Simulation summary

According to PET-OMat-S (machine-learned potential), Sn4SbAs2 (I-42m, no. 121) has an elastic stiffness c11 of 40.51 GPa, an elastic stiffness c12 of 40.41 GPa, an elastic stiffness c13 of 23.80 GPa, an elastic stiffness c33 of 33.37 GPa and an elastic stiffness c44 of 0.29 GPa.
At the revTPSS level, the (11-20) surface of Na4HgP2 (R-3m) (9.9 Å film) (remark: doubtful: it includes the strain energy of another functional's geometry) shows a specific surface energy of 0.4 J/m^2.
According to PBEsol, lithium-site cadmium (CdLi) in Li2BaMg2Si2 (R-3m, no. 166) (1 in every 14 substituted) has a near-Fermi-level density of states (DOS, window half-width ≈ 0.4 eV) of 0.192 states/eV per atom.
At the HSE06 level, NaMgLaWO6 (C2/m) shows a calculated largest energy gap near the Fermi level of 4.626 eV and a calculated HOMO-LUMO energy gap ΔEHL of 4.626 eV.
At the r2SCAN level, gold-site molybdenum (MoAu) in purple plague (AuAl2) (Fm-3m, no. 225) (6.25% Mo doping) shows a lattice parameter along the a axis of 6.016 Å, an average distance from the impurity site to the 8 nearest atoms of 2.577 Å and a ΔV_atom/V_atom of 0.560 %.
At the r2SCAN level, VNi5In (P4/mmm) shows a near-Fermi-level density of states (DOS, window half-width ≈ 0.4 eV) of 0.685 states/eV per atom.
According to r2SCAN+D3(BJ), a 2D form of Y2CI2 (P-3m1, no. 164) (1-layer-thick film) has an EA of 4.5 eV.
According to r2SCAN-L, a neutral Sn interstitial in Zr6PdSn2 (P31m) (27-atom cell) has a near-Fermi-level density of states (DOS, window half-width ≈ 0.4 eV) of 0.820 states/eV per atom.
At the r2SCAN level, a (100) film of MgLa2Ga2 (about 8 Å thick (on the ordered crystal's own axes), with Sn for the outermost Ga) shows a calculated energy gap of 0.0 eV.
According to mTASK, a BaIn(001) slab (Cmcm, no. 63) (5.5 Å thick film) has a near-Fermi-level density of states (DOS, window half-width ≈ 0.2 eV) of 0.927 states/eV per atom.
According to r2SCAN, V4MoSn (Amm2, no. 38) has a mass per unit volume of 7.811 g/cm³, an average nearest-neighbor distance of 2.597 Å, a lattice parameter along the a axis of 3.209 Å, a lattice parameter b of 4.353 Å, a c-axis length of 12.73 Å and an average distance between Mo and its 8 nearest neighbours of 2.666 Å.
According to AM05, neutral hydrogen at an interstitial site (H_i) in Sc3SiS2 (Immm, no. 71) (pure-element reservoirs, 30-atom supercell) (remark: doubtful: it includes the strain energy of another functional's geometry) has a defect formation energy of 0.3 eV.